Computed values

- ordered Mg0.25Cd0.75S in P-43m, No. 215: r2SCAN κ_ph,a (300 K, r2SCAN BTE) 8.84 W m⁻¹ K⁻¹, lattice contribution to the thermal conductivity along b at 300 K (Boltzmann transport, r2SCAN meta-GGA) 8.84 W m⁻¹ K⁻¹, c-axis phonon thermal conductivity κ_ph at T = 300 K (Boltzmann transport equation, r²SCAN meta-GGA) 8.84 W m⁻¹ K⁻¹, phonon mean free path at which the normalized cumulative κ_L reaches 0.5 (BTE with r2SCAN, T = 300 K) 164.4 nm, average lattice thermal conductivity κ_L at 300 K without isotope scattering (Boltzmann transport equation, r2SCAN) 9.15 W m⁻¹ K⁻¹, proportion of heat-carrying phonon scattering due to four-phonon interactions in an r2SCAN BTE calculation at 300 K 25.0 %
- zinc-blende gallium monoarsenide in F-43m, No. 216: r2SCAN κ_ph,a (300 K, r2SCAN BTE) 44.31 W m⁻¹ K⁻¹, lattice contribution to the thermal conductivity along b at 300 K (Boltzmann transport, r2SCAN meta-GGA) 44.31 W m⁻¹ K⁻¹, c-axis phonon thermal conductivity κ_ph at T = 300 K (Boltzmann transport equation, r²SCAN meta-GGA) 44.31 W m⁻¹ K⁻¹, phonon mean free path at which the normalized cumulative κ_L reaches 0.5 (BTE with r2SCAN, T = 300 K) 180.4 nm, average lattice thermal conductivity κ_L at 300 K without isotope scattering (Boltzmann transport equation, r2SCAN) 45.36 W m⁻¹ K⁻¹, proportion of heat-carrying phonon scattering due to four-phonon interactions in an r2SCAN BTE calculation at 300 K 10.3 % [experiment: thermal conductivity 44 W/(m K) (zincblende, 298 K), thermal conductivity 46 W/(m K) (typical value)]
- strontium indium oxide (SrIn2O4) in Pnma, No. 62: r2SCAN κ_ph,a (300 K, r2SCAN BTE) 5.62 W m⁻¹ K⁻¹, lattice contribution to the thermal conductivity along b at 300 K (Boltzmann transport, r2SCAN meta-GGA) 10.52 W m⁻¹ K⁻¹, c-axis phonon thermal conductivity κ_ph at T = 300 K (Boltzmann transport equation, r²SCAN meta-GGA) 5.20 W m⁻¹ K⁻¹, phonon mean free path at which the normalized cumulative κ_L reaches 0.5 (BTE with r2SCAN, T = 300 K) 33.8 nm, average lattice thermal conductivity κ_L at 300 K without isotope scattering (Boltzmann transport equation, r2SCAN) 7.14 W m⁻¹ K⁻¹, proportion of heat-carrying phonon scattering due to four-phonon interactions in an r2SCAN BTE calculation at 300 K 4.4 %
- magnesium germanium diarsenide (MgGeAs2) in I-42d, No. 122: r²SCAN+rVV10 κ_ph,a (300 K, r2SCAN BTE) 14.29 W m⁻¹ K⁻¹, lattice contribution to the thermal conductivity along b at 300 K (Boltzmann transport, r2SCAN meta-GGA) 14.29 W m⁻¹ K⁻¹, c-axis phonon thermal conductivity κ_ph at T = 300 K (Boltzmann transport equation, r²SCAN meta-GGA) 15.96 W m⁻¹ K⁻¹, phonon mean free path at which the normalized cumulative κ_L reaches 0.5 (BTE with r2SCAN, T = 300 K) 165.1 nm, average lattice thermal conductivity κ_L at 300 K without isotope scattering (Boltzmann transport equation, r2SCAN) 15.17 W m⁻¹ K⁻¹, proportion of heat-carrying phonon scattering due to four-phonon interactions in an r2SCAN BTE calculation at 300 K 10.0 %